Computed values

## AlCl3 adsorbed on fluorinated bixbyite Y2O3(111) with 9.3 F per nm², not dissociated, surface concentration 0.52E14 cm-2
r2SCAN+rVV10 results
remark: not checked against measurements; one of several forms of this termination; counts from the monomer, though the vapour can be largely dimers
adsorption energy E_ads (negative = exothermic): -3.29 eV

## H2O on 4H-SiC(0001) terminated by one OH group per surface Si atom, not dissociated, surface concentration 1.02E14 cm-2
RPA@PBEsol//r2SCAN+rVV10 results
remark: not checked against measurements; an idealized termination
adsorption energy E_ads (negative = exothermic): -0.30 eV

## SF4 adsorbed on single-layer MoS2 without a substrate, not dissociated, surface concentration 0.72E14 cm-2
r2SCAN+rVV10 results
remark: not checked against measurements
adsorption energy E_ads (negative = exothermic): -0.28 eV

## C2H4/t-MoSi2(112) (Si-terminated)
rev-vdW-DF2 results
remark: this method missed its lab check
E_ads (negative if bound): -1.32 eV
reaction energy of formation from gaseous CH4 and gaseous H2: 1.04 eV

## CF adsorbate on the (0001) surface of α-quartz SiO2 with a geminal silanol coverage of 9.7 per nm², not dissociated, surface concentration 0.70E14 cm-2
rev-vdW-DF2//r2SCAN+rVV10 results
remark: the same calculation in r2SCAN+rVV10 missed its lab check; at best metastable, as a reacted form is lower in r2SCAN+rVV10
adsorption energy E_ads (negative = exothermic): -0.43 eV

## Al(dmap)Cl2 adsorbed on Al-terminated θ-CuAl2(001), dmap: 1-dimethylamino-2-propoxide
r2SCAN+rVV10//rev-vdW-DF2 results
remark: the same calculation in rev-vdW-DF2 missed its lab check
E_ads (negative if bound): -1.89 eV
formation energy (against Al(s), CH4(g), H2O(g), NH3(g), HCl(g) and H2(g)): -1.05 eV

## CHF3 adsorbed on hydroxylated m-HfO2(-111), 2.3 terminal + 2.3 bridging OH nm⁻², not dissociated, surface concentration 0.76E14 cm-2
ωB97M-V//r2SCAN+rVV10 results
remark: not checked against measurements
adsorption energy E_ads (negative = exothermic): -0.68 eV

## H2O on clean GaAs(110), not dissociated, surface concentration 0.74E14 cm-2
HSE06-D3//r2SCAN+rVV10 results
remark: the same calculation in r2SCAN+rVV10 missed its lab check
adsorption energy E_ads (negative = exothermic): -0.92 eV

## O adatom on clean Cu(100), adsorbate density 0.99 nm^-2
r2SCAN+rVV10 results
remark: this method missed its lab check
adsorption energy E_ads (negative = exothermic): -5.21 eV
E_ads (vs. ½ O2): -2.38 eV

## HfCl4 adsorbed on GaN(10-10), with one OH on each top Ga and one H on each top N, coverage 1.01 per nm², intact
r2SCAN+rVV10 results
remark: not checked against measurements
adsorption energy E_ads (negative = exothermic): -2.54 eV

## AlMe2Cl adsorbed on fluorinated MgO(111), with 13.1 bridging F per nm², not dissociated, surface concentration 1.09E14 cm-2
ωB97M-V//r2SCAN+rVV10 results
remark: not checked against measurements; counts from the monomer, though the vapour can be largely dimers
adsorption energy E_ads (negative = exothermic): -0.49 eV

## CH3CCH adsorbed on Si-terminated Mo3Si(110)
optB88-vdW//rev-vdW-DF2 results
remark: the same calculation in rev-vdW-DF2 missed its lab check
E_ads (negative if bound): -2.14 eV
reaction energy of formation from gaseous CH4 and gaseous H2: 2.63 eV